[ωB97X-D3(BJ)] the gas-phase protolysis Ru(Me-amd)2(CO)2 + HI → Ru(Me-amd)I(CO)2 + HMe-amd, HMe-amd: N,N'-dimethylacetamidine, Me-amd: N,N'-dimethylacetamidinate: H-N distance (new bond in the second product) = 1.00 Å, H-N Mayer bond order (new bond in the second product) = 0.97